DFT results

Calculations on Si2H6* → 2 SiH3* on Si-terminated CoSi2(111) with 6.3 CH2CHCH2/nm² preadsorbed (1.12 nm² cell) with RPBE//rev-vdW-DF2 (remark: the surface itself rearranges; the layer rearranges into a higher form than its reference, and a lower one may exist; the search may have missed a lower arrangement of the layer; no saddle, and the path may rise further) yield a maximum energy along the proposed path relative to the separately adsorbed products of 1.37 eV. With r²SCAN+rVV10, we obtain for a shorted capacitor of tetragonal (P4mm) PbTiO3 (001) on SrO-ended SrRuO3(001) and under Au(001) (17 cation planes thick, ending in TiO2, cubic perovskite SrRuO3 and fcc Au strained to fit the film, abrupt single-domain model, polarized away from the top interface, planes counted from the interface that the polarization points away from) (remark: not checked against measurements; the top electrode is strained by up to 5.7%) an average atoms-in-molecules (AIM) charge per cation in cation layer 13 of 2.32 e, an average atoms-in-molecules (AIM) charge per cation in cation layer 14 of 1.43 e, an average atoms-in-molecules (AIM) charge per cation in cation layer 15 of 2.31 e, an average atoms-in-molecules (AIM) charge per cation in cation layer 16 of 1.43 e and an average atoms-in-molecules (AIM) charge per cation in cation layer 17 of 2.28 e. With r²SCAN with half a core hole, we obtain for an O atom (neighbours In at 2.10 Å (which has 5 O), In at 2.11 Å (6 O), In at 2.15 Å (5 O)) in amorphous oxide of In and Zn in the atomic ratio 5:1 (defect-free, quenched sample 7, 1 eV broadening, energy scale calibrated to ZnO's measured peak) (remark: not checked against measurements; a learned potential made the glass) an oxygen K-edge photoabsorption cross section at peak 1 of 4 of 1.04 Mb, a σ_abs at O K-edge peak 2 of 4 of 0.90 Mb, a σ_peak (O K-edge XAS, peak 3 of 4) of 0.49 Mb and a peak absorption cross section σ_peak at the oxygen K edge (4th peak out of 4) of 0.45 Mb. With HSE06 on r²SCAN geometries, we obtain for an O atom (bonded to 1 In and 2 Ga at 1.85 to 2.18 Å) in amorphous In-Ga oxide (In:Ga = 3:1) (defect-free, quenched sample 7) (remark: such values missed their lab check; a learned potential made the glass) a ¹⁷O quadrupolar coupling constant C_Q of -5.36 MHz.